formula	space group	functional	remark	enthalpy of mixing ΔH_mix from the C2/c end members AgAsO3 and AuAsO3 [meV per atom]
AgAuAs2O6	C2/c, monoclinic	PBE+D4	doubtful: it includes the strain energy of another functional's geometry	5.499